Simulation summary

* Zn2SeTe in No. 26, Pm-ordered, unlike-pair fraction 67%: r2SCAN (remark: doubtful: it includes the strain energy of another functional's geometry) relative energy E_rel (reference: P3m1 ordering) -12.97 meV per atom
* W2S3Se in No. 187, P-6m2-ordered, unlike-pair fraction 15%: rev-vdW-DF2 (remark: doubtful: it includes the strain energy of another functional's geometry) relative energy E_rel (reference: P3m1 ordering) 2.642 meV per atom
* Mo2SSe3 in P-6m2: r²SCAN+rVV10 relative energy E_rel (reference: P3m1 ordering) 2.538 meV per atom
* W2SSe3 in No. 164: PET-OMAD-S+D3(BJ) (machine-learned potential) relative energy E_rel (reference: P3m1 ordering) 2.736 meV per atom